We ran PBE on 2H-SiC (No. 186) (from an initial WZ structure) and found that its energy per atom referenced to the R3m structure is 2.76 meV/atom.